(1 1 0)-oriented Al2Cd3Ge3O12 garnet surface by r2SCAN+rVV10 => ionization potential 6.7 eV